Calculated properties

Within TASK, a vacant Si site near the SiO₂/Si(001) interface (structural model 3) (3.3 Å into Si from interface 2, 4-fold Si-coordinated site) (remark: one site in one model; a metastable level in HSE06; a nearby site is lower; a lower state of another sort isn't counted; the defect moves or rebonds away from this site; includes a wider rearrangement of the stack; the same calculation in HSE06 missed its lab check) is found to have a (0/-2) charge transition level above the Si VBM of 0.75 eV and a (-1/-2) charge transition level above the Si VBM of 0.41 eV.